DFT results

Formula; Space group; Case; Method; Remark; Result
ordered InTe0.5Se0.5; P6_3mc; sheet, 1 layer; r²SCAN+D3(BJ); doubtful; conduction band minimum below the vacuum level 4.0 eV
GaAlO3; -; (100) film, about 12 Å thick (on the ordered crystal's own axes), with Sc for the outermost Al; DFT (PBE); -; ionisation energy 6.5 eV
ordered Mg0.5Zn0.5Se; R-3m; (10-10) face, 4.4 Å film; r2SCAN meta-GGA; -; ionisation energy 4.6 eV
Al2W3Ti3C4; P-3m1; niobium substitutional on titanium (Nb_Ti) (3-fold site), 1 in 12; r2SCAN meta-GGA; doubtful: it includes the strain energy of another functional's geometry; ΔE_sub 1.0 eV
ordered Ta0.25Nb0.75N; P-6m2; neutral tantalum-on-niobium antisite defect (Ta_Nb) (site 2 of 2), 32-atom cell; r2SCAN meta-GGA; -; "mean outward relaxation of the nearest neighbours around the defect -0.014 Å; maximum host-atom displacement Δr_max 0.015 Å"
IClF6; Cm; -; PET-MAD-S 1.6+D3(BJ) (machine-learned potential); -; alloy formation enthalpy from the Cmc21 parent compounds IF3 and ClF3 7.524 meV per atom
3R-InAgO2; -; (11-20) face, 4.9 Å film; PET-OMat-S (machine-learned potential); -; surface energy γ 0.8 J/m²
Si2CGe; Pmn2_1; (100) face, 10.0 Å film; r2SCAN meta-GGA; -; ionisation energy 5.0 eV